[r2SCAN+rVV10] amorphous SiO2 with 1.4 free OH per nm², etch step (*O)3Si(OH) + H2O(g) → (*O)2Si(OH)2 + *OH (H2O breaking the Si-O back bond, with a neighbouring group of the surface as the proton's relay), at the Si that starts bonded to O at 1.62, O at 1.64, O at 1.64 and O at 1.66 Å, whose 1.64 Å bond breaks, 1.45 nm² cell (remark: this method missed its lab check on barriers; a higher saddle may lie on the way; one patch of a glass that a learned potential made; one site of one small amorphous model; other bonds change too; the barrier may be largely the molecule's release from another site; the surface is metastable, as it has a lower form): activation energy E_a with respect to the adsorbed reactant state = 2.09 eV, ΔE_TS vs. isolated reactants = 0.99 eV, E_a (reverse) = 2.05 eV